DFT results

According to r2SCAN meta-GGA, Br3 Cd1 I1 Te1 Zn2 (space group Imm2, No. 44) (remark: without LO-TO splitting) has a top optical phonon of 210 cm-1.
According to r2SCAN+rVV10, the (21-30) facet of Ba3 S3 Sb1 Sc1 Te1 (space group P-3, No. 147) has a surface energy of 0.7 J/m2.
At the HSE06 hybrid DFT level, Cu2 Si1 Te3 (space group Pnma, No. 62) shows a calculated band gap of 0.8 eV.
According to r2SCAN+U, Ge1 Ni1 O3 (space group C2/m, No. 12) has a calculated least direct gap of 2.23 eV.
At the r2SCAN, for the best-conducting or the mean polarisation level, Al3 Cu1 (space group Cmcm, No. 63) shows an energy of the lowest plasmon for the best-conducting or the mean polarisation of 16.05 eV.
According to r2SCAN meta-GGA, LaAgOS (space group P4/nmm) has an energy of formation of -2.2 eV/atom.
According to Boltzmann equation in PET-OMat, on a structure that the potential relaxed and DFT didn't, Hf2 Mg1 O6 V1 (space group R3, No. 146) (temperature: 300) has a share of the lattice thermal conductivity that is tunnelling between modes at 300 K by the Boltzmann equation in a learned potential of 2.00 %, a share of the heat-carrying phonons' scattering that is by four-phonon collisions at 300 K by the Boltzmann equation in a learned potential of 3.0 %, a free path beyond which half of the heat is carried at 300 K by the Boltzmann equation in a learned potential of 78.0 nm, a lattice thermal conductivity along a at 300 K by the Boltzmann equation in a learned potential of 9.88 W/(m K), a lattice thermal conductivity along b at 300 K by the Boltzmann equation in a learned potential of 9.88 W/(m K) and a lattice thermal conductivity along c at 300 K by the Boltzmann equation in a learned potential of 11.13 W/(m K).
According to r2SCAN meta-GGA, Co2 Ni1 Sb3 Y1 Zr2 (space group P3m1, No. 156) has a bulk modulus of 125 GPa.
At the r2SCAN+rVV10 level, the (051) facet of Pd2 Ta1 (space group Immm, No. 71) shows a work function of 4.7 eV.
According to HSE06 hybrid DFT, NbSbO5 (space group Cc) has a calculated band gap of 4.2 eV.
According to r2SCAN meta-GGA, MnP-type IrSi (space group Pnma, No. 62) has a bulk modulus of 227 GPa.
At the r2SCAN meta-GGA level, MgSi3P2 (space group I-4m2) shows a net moment of 0.0 μB/atom.